When the recoil ejection of F from the surface of dimerized Si(100) (2×1) carrying 0.8 F atoms/nm² on former H sites of an adlayer of one H per dimer atom (primary knock-on atom F in the topmost position, 1 F–Si bond to the slab, directed along the normal toward vacuum, 1.18 nm² cell, 0 K) is calculated with r2SCAN (remark: this method missed its lab check on differences between elements' cohesive energies), the single-point removal energy of neutral F with no geometry optimization is 5.82 eV.